DFT results

Calculations on Cd3MgS4 [#8] with DFT (PBEsol) yield a lattice parameter a of 7.092 Å, a lattice constant b of 4.097 Å, a lattice parameter c of 13.55 Å, a mass per unit volume of 4.196 g/cm³, a nearest-neighbor distance averaged over all atoms of 2.494 Å and a mean nearest-neighbour (NN) distance of magnesium for a coordination number of 4 of 2.464 Å. Calculations on antimony at the tellurium position (Sb_Te) (site 3 of 3) in Pt5Se7Te3 [#1] (1/6 substitution) with r²SCAN+D3(BJ) yield a lattice parameter a of 3.840 Å, a lattice constant b of 6.392 Å, a lattice parameter c of 14.24 Å, an average of the 3 shortest interatomic distances from the doping site of 2.646 Å and a ΔV_atom/V_atom of -0.795 %. Calculations on Pd5Cd [#12] with r2SCAN meta-GGA yield a lattice parameter a of 4.860 Å, a lattice constant b of 8.388 Å, a lattice parameter c of 4.862 Å, a mass per unit volume of 11.48 g/cm³, a nearest-neighbor distance averaged over all atoms of 2.781 Å and a mean nearest-neighbour (NN) distance of cadmium for a coordination number of 12 of 2.804 Å. Calculations on Mn6Co6WGe5 [#189] (long dopant–dopant distance) with DFT (PBEsol) yield a lattice parameter a of 6.991 Å, a lattice parameter c of 10.02 Å and a d_min(W–W) of 5.009 Å. Calculations on gold at the nickel position (Au_Ni) in La4Pt3Ni [#25] (1/4 substitution) with r2SCAN meta-GGA yield a lattice parameter a of 3.969 Å, a lattice constant b of 4.485 Å, a lattice parameter c of 11.26 Å, an average of the 9 shortest interatomic distances from the doping site of 3.139 Å and a ΔV_atom/V_atom of 1.138 %. Calculations on YRhBi2 [P4/nmm] with r2SCAN meta-GGA yield a lattice parameter a of 4.563 Å and a lattice parameter c of 9.492 Å. With r2SCAN meta-GGA, we obtain for Sr2Ag4Zn3In [P-4m2] a lattice parameter a of 4.437 Å and a lattice parameter c of 11.43 Å. Calculations on chlorine at the sulfur position (Cl_S) in CrS2 [#205] (with 12.5% chlorine) with r2SCAN meta-GGA yield a lattice parameter a of 5.821 Å, an average of the 4 shortest interatomic distances from the doping site of 2.565 Å and a ΔV_atom/V_atom of 2.893 %.